Simulation summary

crystal & symmetry & system & functional & remark & surface energy σ [J/m²] & measured \\
\hline
Nb1 P1 & I41md & (1 1 0) facet, 12.9 Å film & PET-OMat-S (machine-learned potential) & - & 2.14 & - \\
β-SbO2 & C2/c & (001) surface, 3.9 Å film & revPBE & doubtful: it includes the strain energy of another functional's geometry & 0.75 & - \\
NaGeNO & Pca21 & (100) surface, 14.0 Å film & PBE & doubtful: it includes the strain energy of another functional's geometry & 0.97 & - \\
corundum-type In2O3 & R-3c & (0001) surface, 9.8 Å film & PBEsol & - & 1.24 & - \\
LaAgF4 & R-3m & (11-20) surface, 8.3 Å film & SevenNet-l3i5 (machine-learned potential) & - & 0.37 & - \\
Cd2 Zr1 & I4/mmm & (1 1 0) facet, 4.4 Å film & PBEsol & - & 1.28 & - \\
alpha-CTa2 & - & (11-20) facet, 4.6 Å film & PBE & doubtful: it includes the strain energy of another functional's geometry & 3.38 & - \\
Ta2VN3 & P-62m & (10-11) surface, 4.8 Å film & PBE & doubtful: it includes the strain energy of another functional's geometry & 2.28 & - \\
Cu2NiSn & Pmn21 & (100) surface, 6.4 Å film & PBEsol & - & 1.27 & - \\
Cu & Fm-3m & (110) surface, 6.3 Å film & revPBE & doubtful: it includes the strain energy of another functional's geometry & 1.37 & Cu (Fm-3m): mean surface energy 1.7 J/m² (approximate, solid-vapour) \\
Ag3Ge & P-6m2 & (11-20) surface, 8.6 Å film & LDA & - & 1.07 & - \\
Pt1 Rh1 & P4/mmm & (1 1 0) facet, 9.6 Å film & MACE-MPA-0 (machine-learned potential) & - & 2.12 & - \\
RuCoAl & Cmcm & (001) surface, 6.4 Å film & PBEsol & - & 2.08 & - \\
4H hexagonal Ag & - & (0001) facet, 7.0 Å film & PBEsol & - & 1.03 & Ag (Fm-3m): mean surface energy 1.14 J/m² (crystal-vapor) \\
C2 Mo3 N2 Ti1 & P-3m1 & (11-20) facet, 5.7 Å film & MACE-MPA-0 (machine-learned potential) & - & 2.15 & - \\
MnP-type RhGe & - & (0 0 1) facet, 9.7 Å film & PET-OMat-S (machine-learned potential) & - & 1.38 & - \\